amorphous gallium zinc oxide with an atomic Ga:Zn ratio of 2:1, Zn atom (bonded to 4 O at 1.91 to 2.05 Å), undefected host, quenched structure no. 6 by DFT (r2SCAN) (remark: such values missed their lab check; a learned potential made the glass) -> ⁶⁷Zn quadrupole coupling constant (C_Q) 22.4 MHz, η_Q 0.80
amorphous Ga-Zn oxide (Ga:Zn = 5:1), Zn atom (bonded to 5 O at 1.92 to 2.22 Å), defect-free, quenched sample 3 by DFT (r2SCAN) (remark: such values missed their lab check; a learned potential made the glass) -> ⁶⁷Zn quadrupole coupling constant (C_Q) -19.7 MHz, η_Q 0.44
amorphous In-Zn oxide (In:Zn = 1:2), Zn atom (bonded to 4 O; 2.88 Å from the defect) at interstitial H (charge -1; as H on metal; nearest metals Zn at 1.6 Å, In at 1.8 Å, Zn at 2.4 Å, Zn at 2.9 Å and Zn at 3.1 Å) by HSE06 on r²SCAN geometries (remark: such values missed their lab check; a learned potential made the glass; usually not the lowest form at this charge) -> ⁶⁷Zn quadrupole coupling constant (C_Q) 25.8 MHz
amorphous indium zinc oxide with an atomic In:Zn ratio of 5:1, Zn atom (bonded to 5 O; 2.66 Å from the defect) at interstitial H (charge +1; as a hydroxyl; nearest metals Zn at 2.4 Å, In at 2.6 Å, Zn at 2.7 Å, In at 2.7 Å and In at 2.8 Å) by LAK on r²SCAN geometries (remark: such values missed their lab check; a learned potential made the glass) -> ⁶⁷Zn quadrupole coupling constant (C_Q) -13.4 MHz
amorphous In-Ga-Zn-O (In:Ga:Zn = 5:1:3), Zn atom (bonded to 4 O; 3.84 Å from the defect) at an O vacancy holding two H (charge +2; as one H on metal and a hydroxyl; the missing O was bonded to 2 In, 1 Ga and 1 Zn; nearest metals In at 2.2 Å, Zn at 2.2 Å, In at 2.3 Å, Ga at 2.3 Å and In at 3.4 Å) by LAK on r²SCAN geometries (remark: such values missed their lab check; a learned potential made the glass) -> ⁶⁷Zn quadrupole coupling constant (C_Q) -21.5 MHz
amorphous gallium zinc oxide with an atomic Ga:Zn ratio of 1:5, Zn atom (bonded to 4 O at 1.93 to 2.01 Å), undefected host, quenched structure no. 3 by HSE06 on r²SCAN geometries (remark: such values missed their lab check; a learned potential made the glass) -> ⁶⁷Zn quadrupole coupling constant (C_Q) 16.0 MHz
amorphous In-Ga-Zn oxide (In:Ga:Zn = 2:1:3), Zn atom (bonded to 4 O; 3.17 Å from the defect) at an O vacancy with one H 2.6 Å away (charge -1; as H on metal; the missing O was bonded to 3 In and 1 Zn; the metals nearest to the vacant site are In at 1.8 Å, Zn at 2.3 Å, In at 2.3 Å, In at 2.6 Å and Zn at 2.8 Å) by LAK on r²SCAN geometries (remark: such values missed their lab check; a learned potential made the glass; it may ionize in a larger cell; metals trap two of the electrons, and in HSE06 such forms are almost never as stable as charge +1) -> ⁶⁷Zn quadrupole coupling constant (C_Q) 24.2 MHz
amorphous In-Ga-Zn-O (In:Ga:Zn = 1:1:4), Zn atom (bonded to 3 O and 1 H; to 4 O without the defect; 1.83 Å from the defect) at an O vacancy holding one H (charge +1; as H on metal; the missing O was bonded to 1 In, 1 Ga and 2 Zn; nearest metals Ga at 1.8 Å, Zn at 2.0 Å, In at 2.5 Å, Zn at 2.6 Å and Ga at 3.2 Å) by DFT (r2SCAN) (remark: such values missed their lab check; a learned potential made the glass) -> ⁶⁷Zn quadrupole coupling constant (C_Q) -23.8 MHz, η_Q 0.89